Computed values

* ordered Mg1.5Cd1.5As2 in P-42m, tetragonal: PBE0 calculated minimum vertical band gap 1.159 eV
* ZrGa2-type TiAl2, -2.4% biaxial strain parallel to (001): EAM (force field) wavenumber of the lowest-lying optical phonon at the Brillouin zone centre (negative if imaginary) 200.3 cm-1
* WMoS4 in P-3m1, +1.5% biaxial strain in the (0001) plane: PBE+D3(BJ) strain energy per atom 6.581 meV per atom, average in-plane normal stress (+ tensile, − compressive) 4.170 GPa
* Cs6CuAgO2 in P-6m2, -0.5% biaxial strain in the (0001) plane: GGA-PBEsol strain energy per atom 0.209 meV per atom, average in-plane normal stress (+ tensile, − compressive) -0.104 GPa
* Pt3Zn3Sn2 in Pmm2, orthorhombic, -2% [100] uniaxial strain: r2SCAN meta-GGA distance from tin to the furthest atom in its first coordination sphere 3.047 Å, average transverse strain 0.903 %
* TiSi2O6 in C2, monoclinic, P = 7.5 GPa: HSE06 hybrid DFT calculated minimum vertical band gap 6.309 eV
* LaBiAl2O6 in P-3m1, trigonal: SCAN harmonic average of the effective mass of holes over crystal directions 1.970 m_e
* Ca3CdO4 in Cmmm, orthorhombic: PET-OMAD-S (machine-learned potential) volume 13.3 A^3/atom